First-principles data

DFT (PBEsol) predicts that AlGaPbO4 (P4/nbm, #125) (remark: doubtful) has an electron effective mass of 0.68 electron masses. DFT (r2SCAN) gives AlAu2NaF6 (R-3, #148) an electron effective mass of 0.54 electron masses.